Calculated properties

[r2SCAN shifted to the HSE06 gap] monoclinic CsUNbO6 in P2_1/c: refractive index n (λ → ∞) = 1.84, ε_∞ = 3.37, n(589 nm) = 1.87, long-wavelength birefringence = 0.085, optical birefringence at 589 nm = 0.075, Abbe value = 30
[DFT (r2SCAN)] monoclinic K4PtO4 in C2/m: cohesion energy calculated with SO coupling = 3.50 eV/atom